Relaxed structures from a DFT study of Se on S's site beside a vacancy of S in the same plane in free-standing monolayer 2H-MoS2

They can include metastable forms and reference structures, such as a clean host or a free molecule. Learned potentials proposed many of the starting structures, and made any amorphous part.

A slab (Mo81S160Se, charge -1, net moment 1 μB), relaxed in r2SCAN+rVV10:
242
Lattice="28.5506 0 0 -14.2753 24.7256 0 0 0 19" pbc="T T F"
S -1.583 4.593 7.814
S 23.764 4.583 7.844
S -0.025 1.844 7.945
S 3.18 1.825 7.929
S 6.353 1.827 7.942
S 15.856 1.829 7.95
S 19.022 1.827 7.933
S 22.191 1.822 7.906
S 25.403 1.839 7.894
S 1.618 4.578 7.858
S 4.774 4.578 7.925
S 7.938 4.578 7.947
S 17.442 4.579 7.945
S 20.607 4.58 7.919
S -3.179 7.33 7.865
S 0.007 7.331 7.865
S 3.18 7.332 7.918
S 6.35 7.328 7.943
S 19.031 7.328 7.944
S 22.201 7.33 7.92
S -4.759 10.074 7.932
S -1.587 10.075 7.921
S 1.586 10.075 7.929
S 4.759 10.078 7.947
S -3.173 12.822 7.95
S -0.001 12.823 7.948
S 3.166 23.805 7.949
S 6.339 23.804 7.94
S 9.526 23.817 7.941
S 9.521 1.828 7.953
S 12.689 1.829 7.956
S 11.105 4.579 7.956
S 14.274 4.579 7.955
S 9.52 7.328 7.956
S 12.69 7.328 7.96
S 15.861 7.328 7.957
S 7.931 10.077 7.958
S 11.104 10.077 7.963
S 14.276 10.077 7.964
S 17.449 10.076 7.96
S 20.621 10.076 7.95
S -6.343 12.82 7.958
S 3.17 12.822 7.955
S 6.344 12.824 7.961
S 9.517 12.825 7.966
S 12.69 12.825 7.967
S 15.863 12.824 7.967
S 19.035 12.823 7.964
S -7.93 15.569 7.967
S -4.759 15.568 7.963
S -1.587 15.568 7.96
S 1.585 15.568 7.961
S 4.757 15.569 7.964
S 7.93 15.572 7.967
S 11.103 15.574 7.968
S 14.275 15.574 7.969
S 17.448 15.572 7.968
S -9.518 18.319 7.968
S -6.345 18.315 7.967
S -3.173 18.314 7.965
S -0.002 18.313 7.963
S 3.171 18.314 7.963
S 6.345 18.318 7.964
S 9.518 18.322 7.966
S 12.689 18.324 7.969
S 15.86 18.322 7.968
S -11.108 21.07 7.966
S -7.932 21.062 7.964
S -4.759 21.06 7.963
S -1.588 21.059 7.962
S 1.583 21.059 7.959
S 4.756 21.06 7.957
S 7.934 21.067 7.958
S 11.105 21.072 7.963
S 14.274 21.074 7.967
S -12.701 23.822 7.96
S -9.519 23.809 7.955
S -6.343 23.806 7.956
S -3.172 23.806 7.958
S -0.003 23.806 7.956
S 12.692 23.821 7.957
Mo 23.795 2.763 9.429
Mo -1.613 2.857 9.425
Mo 25.371 5.441 9.353
Mo 0.009 5.45 9.356
Mo -1.586 8.211 9.44
Mo 3.17 0.01 9.504
Mo 6.345 0.002 9.506
Mo 9.518 -0.001 9.512
Mo 12.689 -0.001 9.513
Mo 15.86 -0.001 9.507
Mo 19.032 0.001 9.496
Mo 22.205 0.008 9.483
Mo 25.382 0.029 9.491
Mo 28.537 0.017 9.514
Mo 7.933 2.747 9.503
Mo 11.104 2.746 9.511
Mo 14.275 2.746 9.509
Mo 17.447 2.746 9.498
Mo 20.619 2.749 9.474
Mo 1.59 2.776 9.461
Mo 4.761 2.751 9.485
Mo 3.17 5.495 9.46
Mo 6.344 5.493 9.495
Mo 9.517 5.494 9.509
Mo 12.69 5.494 9.513
Mo 15.863 5.493 9.508
Mo 19.038 5.491 9.493
Mo 22.215 5.487 9.457
Mo -4.748 8.222 9.463
Mo 1.577 8.226 9.46
Mo 4.755 8.24 9.491
Mo 7.929 8.241 9.508
Mo 11.103 8.242 9.515
Mo 14.277 8.242 9.516
Mo 17.452 8.24 9.509
Mo 20.626 8.236 9.494
Mo -6.336 10.98 9.504
Mo -3.169 10.977 9.49
Mo -0.004 10.978 9.488
Mo 3.164 10.982 9.501
Mo 6.341 10.989 9.511
Mo 9.515 10.99 9.518
Mo 12.69 10.991 9.52
Mo 15.864 10.99 9.519
Mo 19.039 10.987 9.514
Mo -7.927 13.734 9.519
Mo -4.755 13.731 9.513
Mo -1.587 13.731 9.509
Mo 1.583 13.732 9.511
Mo 4.754 13.735 9.516
Mo 7.928 13.739 9.52
Mo 11.102 13.74 9.522
Mo 14.276 13.74 9.523
Mo 17.45 13.738 9.522
Mo -9.516 16.486 9.523
Mo -6.343 16.483 9.521
Mo -3.172 16.481 9.518
Mo -0.001 16.481 9.517
Mo 3.17 16.483 9.519
Mo 6.343 16.486 9.521
Mo 9.516 16.49 9.522
Mo 12.689 16.491 9.523
Mo 15.862 16.489 9.524
Mo -11.104 19.238 9.523
Mo -7.931 19.233 9.522
Mo -4.758 19.23 9.521
Mo -1.587 19.229 9.519
Mo 1.585 19.23 9.518
Mo 4.757 19.233 9.517
Mo 7.93 19.239 9.518
Mo 11.102 19.242 9.522
Mo 14.274 19.242 9.524
Mo -12.692 21.994 9.521
Mo -9.518 21.984 9.517
Mo -6.344 21.979 9.517
Mo -3.172 21.977 9.517
Mo -0.001 21.977 9.515
Mo 3.171 21.978 9.511
Mo 6.343 21.983 9.507
Mo 9.517 21.995 9.51
Mo 12.685 21.994 9.518
S 19.044 1.837 11.044
S 3.163 1.857 11.034
S 22.225 1.854 11.014
S 25.388 1.936 11.003
S 1.528 4.596 10.998
S 4.739 4.583 11.037
S 20.644 4.575 11.032
S 23.863 4.568 10.987
S -3.134 7.219 10.969
S -0.037 7.227 10.971
S 3.152 7.315 11.026
S 22.23 7.306 11.027
S -4.74 10.038 11.043
S -1.586 10.025 11.024
S 1.569 10.04 11.04
S 6.338 1.839 11.053
S 9.514 1.833 11.064
S 12.69 1.831 11.067
S 15.866 1.832 11.061
S 7.924 4.579 11.058
S 11.102 4.578 11.066
S 14.279 4.577 11.066
S 17.458 4.576 11.055
S 6.333 7.322 11.053
S 9.512 7.324 11.066
S 12.69 7.324 11.07
S 15.868 7.322 11.067
S 19.047 7.317 11.055
S 4.747 10.063 11.056
S 7.924 10.07 11.067
S 11.101 10.073 11.073
S 14.278 10.072 11.074
S 17.455 10.068 11.069
S 20.632 10.06 11.06
S -6.337 12.807 11.067
S -3.168 12.8 11.059
S -0.004 12.8 11.058
S 3.164 12.807 11.064
S 6.339 12.817 11.071
S 9.514 12.821 11.075
S 12.689 12.822 11.077
S 15.864 12.82 11.076
S 19.039 12.815 11.074
S -7.928 15.565 11.076
S -4.756 15.56 11.073
S -1.586 15.558 11.07
S 1.583 15.56 11.071
S 4.755 15.565 11.074
S 7.928 15.571 11.076
S 11.102 15.573 11.078
S 14.275 15.573 11.078
S 17.449 15.57 11.078
S -9.517 18.32 11.078
S -6.344 18.315 11.077
S -3.172 18.312 11.075
S -0.001 18.313 11.074
S 3.171 18.316 11.073
S 6.344 18.321 11.074
S 9.515 18.325 11.076
S 12.687 18.326 11.078
S 15.861 18.324 11.078
S -11.105 21.075 11.075
S -7.932 21.068 11.074
S -4.759 21.064 11.074
S -1.586 21.063 11.073
S 1.587 21.064 11.07
S 4.759 21.07 11.067
S 7.931 21.079 11.067
S 11.098 21.081 11.072
S 14.272 21.081 11.076
S -12.695 23.838 11.068
S -9.52 23.823 11.064
S -6.347 23.815 11.067
S -3.173 23.811 11.069
S 0.002 23.811 11.067
S 3.176 23.815 11.06
S 6.35 23.825 11.05
S 9.519 23.847 11.051
S 12.674 23.839 11.065
Se -0.052 1.96 11.186
